compound; case; theory; remark; energy difference ΔE with respect to N at the surface adsorption site [eV]
subsurface interstitial N under the stepped Rh(211) surface; the most weakly bound atom of an adsorbed layer of 5.6 N atoms/nm² (4 per cell), with the others left on the surface, most stable site 2.15 to 4.3 Å deep; r2SCAN+rVV10 on rescaled rev-vdW-DF2 geometries; "the same calculation in rev-vdW-DF2 missed its lab check on pure metals; the slab may have a lower magnetic state; reference state: metastable, as a structure with two adatoms bonded lies lower"; 1.72